Mg4LaCePtCu (space group Amm2) was studied in HSE06 (remark: doubtful: it includes the strain energy of another functional's geometry), where its alloy formation enthalpy from the Amm2 parent compounds Mg4La2PtCu and Mg4Ce2PtCu equals -3.789 meV atom⁻¹.